Simulation summary

LaIr₃Zn₂ in P6/mmm | vdW-DF-cx | density of states within about 0.2 eV of the Fermi level 0.761 states/eV per atom